At the PBEsol level, tetragonal Ru4Ta3Ti (No. 139) shows an average DOS within approximately ±0.2 eV of the Fermi level of 0.863 states/eV per atom, a polycrystalline shear modulus in the Voigt-Reuss-Hill approximation of 93.30 GPa, a modulus of elasticity (Hill average) of 250.5 GPa, an elastic tensor component C11 of 379.7 GPa, an elastic tensor component C12 of 213.8 GPa and an elastic tensor component C13 of 210.4 GPa. According to HSE06, cubic NbO (No. 221) has an average DOS within approximately ±0.2 eV of the Fermi level of 0.235 states/eV per atom. According to r2SCAN, BaRhCoSnSi (Imm2) has an average DOS within approximately ±0.2 eV of the Fermi level of 0.315 states/eV per atom. At the PBEsol level, monoclinic Ba2O6YZr (No. 12) ((010) biaxial strain, ε = +1.5%) shows an average DOS within approximately ±0.2 eV of the Fermi level of 1.030 states/eV per atom, an elastic strain energy of 4.527 meV per atom and a mean in-plane stress (negative in compression) of 3.296 GPa. At the revTPSS level, tetragonal FeMgSc2 (No. 123) shows an average DOS within approximately ±0.2 eV of the Fermi level of 0.399 states/eV per atom. At the HSE06 level, Ta3Fe (Pm-3n) shows an average DOS within approximately ±0.2 eV of the Fermi level of 0.518 states/eV per atom, a polycrystalline shear modulus in the Voigt-Reuss-Hill approximation of 80.20 GPa, a modulus of elasticity (Hill average) of 216.1 GPa, an elastic tensor component C11 of 445.3 GPa, an elastic tensor component C12 of 131.3 GPa and an elastic tensor component C44 of 49.33 GPa. At the PBEsol+SOC level, cubic Co2Sc (No. 227) (at the lattice parameters of UCo2) shows an average DOS within approximately ±0.2 eV of the Fermi level of 1.284 states/eV per atom, a highest spin moment of any atom of 0.912 μB and a largest magnitude of the atomic orbital moment μL of 0.060 μB. At the GAM level, rhombohedral NiO3V (No. 148) (remark: doubtful) shows an average DOS within approximately ±0.2 eV of the Fermi level of 0.478 states/eV per atom, an electron spin polarization in an energy window around EF of -100 % and a highest spin moment of any atom of 1.337 μB. According to rev-vdW-DF2, monoclinic Te4TiZr (No. 10) ((100) biaxial strain, ε = +2.4%) (remark: doubtful: the average over energy may be far from the value at the Fermi level itself, and can even change the other way) has an average DOS within approximately ±0.2 eV of the Fermi level of 0.385 states/eV per atom. At the HSE06 level, ErPt3 (Pm-3m) (remark: doubtful) shows an average DOS within approximately ±0.2 eV of the Fermi level of 0.482 states/eV per atom. At the LDA level, Li2IrBr2Cl4 (P-1) (+2% biaxial strain in the (001) plane) shows an average DOS within approximately ±0.2 eV of the Fermi level of 0.745 states/eV per atom. According to AM05, tetragonal BiKO6Ru2 (No. 123) has an average DOS within approximately ±0.2 eV of the Fermi level of 0.519 states/eV per atom. According to SCAN, rhombohedral As5BGa3In (No. 160) (at a pressure of 6 GPa) has an average DOS within approximately ±0.2 eV of the Fermi level of 0.025 states/eV per atom. According to r2SCAN+rVV10, Ti2ZrSe2Te4 (P3m1) (+1.6% biaxial strain in the (0001) plane, other dimensions held) has an average DOS within approximately ±0.2 eV of the Fermi level of 0.526 states/eV per atom, an elastic strain energy of 5.298 meV per atom and a mean in-plane stress (negative in compression) of 1.862 GPa. According to PBEsol, tetragonal Ir2LaZn2 (No. 139) (shear strain of +5.4% between the [100] and [001] directions) has an average DOS within approximately ±0.2 eV of the Fermi level of 0.473 states/eV per atom, an elastic strain energy of 2.871 meV per atom and a stress in shear of 0.971 GPa. According to LDA, hexagonal NbS2 (No. 186) has an average DOS within approximately ±0.2 eV of the Fermi level of 0.623 states/eV per atom. At the r2SCAN level, monoclinic PtSe4Ta (No. 10) shows an average DOS within approximately ±0.2 eV of the Fermi level of 0.512 states/eV per atom. At the PBEsol level, monoclinic Pt3SSe3Te2 (No. 8) ((001) biaxial strain, ε = +2%) shows an average DOS within approximately ±0.2 eV of the Fermi level of 0.329 states/eV per atom, an elastic strain energy of 9.316 meV per atom and a mean in-plane stress (negative in compression) of 3.520 GPa. According to WC, orthorhombic NiSi (No. 59) (shear strain of +1.12% between the [001] and [010] directions) has an average DOS within approximately ±0.2 eV of the Fermi level of 0.280 states/eV per atom, a mean Fermi speed of 5.854 10⁵ m/s, an elastic strain energy of 0.554 meV per atom and a stress in shear of 1.396 GPa. At the PBEsol level, tetragonal InPd8 (No. 139) shows an average DOS within approximately ±0.2 eV of the Fermi level of 1.143 states/eV per atom. According to PBEsol, orthorhombic MoN (No. 62) (uniaxial strain ∥ [001]: -2.4%, transverse dimensions constant) has an average DOS within approximately ±0.2 eV of the Fermi level of 0.412 states/eV per atom, an elastic strain energy of 10.37 meV per atom and a σ_uniaxial (tensile > 0) of -14.25 GPa. At the rSCAN level, TiTaGe (P4/nmm) (on the lattice of HfTaGe) shows an average DOS within approximately ±0.2 eV of the Fermi level of 0.557 states/eV per atom. At the PBEsol level, tetragonal AlInMg6 (No. 123) shows an average DOS within approximately ±0.2 eV of the Fermi level of 0.394 states/eV per atom. At the MS2 level, TaCoNiAl (F-43m) (remark: doubtful: a missing or small moment may come from starting with too little spin, or none) shows an average DOS within approximately ±0.2 eV of the Fermi level of 0.980 states/eV per atom and a mean Fermi speed of 2.176 10⁵ m/s. At the r2SCAN level, monoclinic AgCd4Cu (No. 12) shows an average DOS within approximately ±0.2 eV of the Fermi level of 0.205 states/eV per atom. At the r2SCAN level, tetragonal Al3Co4Nb (No. 123) shows an average DOS within approximately ±0.2 eV of the Fermi level of 0.365 states/eV per atom. According to LDA, tetragonal Cu3Pt (No. 129) ((001) biaxial strain, ε = -1.2%) has an average DOS within approximately ±0.2 eV of the Fermi level of 0.509 states/eV per atom. At the PBEsol level, tetragonal Co3Si5W (No. 119) ((001)-plane biaxial strain: +1.6%, cell clamped out of plane) shows an average DOS within approximately ±0.2 eV of the Fermi level of 0.286 states/eV per atom, an elastic strain energy of 9.323 meV per atom and a mean in-plane stress (negative in compression) of 6.897 GPa. According to PBEsol, tetragonal CdNaSi (No. 129) has an average DOS within approximately ±0.2 eV of the Fermi level of 0.357 states/eV per atom. At the PBEsol level, a two-dimensional crystal of ReS3SeW (uniaxial strain of -1% parallel to the shortest primitive vector) shows an average DOS within approximately ±0.2 eV of the Fermi level of 0.415 states/eV per atom, an elastic strain energy of 1.126 meV per atom and a uniaxial stress (tension positive) of -1.156 N/m. At the LDA level, Sc4AsS4 (C2/m) (+3% uniaxial strain along [100]) shows an average DOS within approximately ±0.2 eV of the Fermi level of 0.279 states/eV per atom. At the HISS level, hexagonal GeV5 (No. 189) shows an average DOS within approximately ±0.2 eV of the Fermi level of 0.833 states/eV per atom.